V_Ge center in the near-interface region of SiO2-on-Si0.5Ge0.5(001) with Si0.5Ge0.5 strained in plane to Si, depth in Si0.5Ge0.5 = 6.2 Å relative to interface 2, first-shell neighbours 2×Ge, 2×Si by r2SCAN meta-GGA (remark: one site in one model; shallow levels aren't counted) -> stable charge state at the VBM of Si0.5Ge0.5 -1 e, equilibrium charge state with EF at the conduction band edge of Si0.5Ge0.5 -2 e
a Ge vacancy with added 2 H near the interface of pseudomorphic Si0.5Ge0.5 on Si(001), 3.5 Å into the Si0.5Ge0.5 from interface 1 by HISS (remark: one site in one model; shallow levels aren't counted) -> stable charge state at the VBM of Si0.5Ge0.5 0.00 e, equilibrium charge state with EF at the conduction band edge of Si0.5Ge0.5 -1 e